Computed values

SrCaAu2Sn2 (space group P-3m1) | r2SCAN meta-GGA | density of states N(E) averaged over approximately E_F ± 0.2 eV 0.285 states/eV per atom
IrZn8 (space group I4/mmm), (100) surface, 12.2 Å film | HISS (remark: doubtful) | density of states N(E) averaged over approximately E_F ± 0.2 eV 0.259 states/eV per atom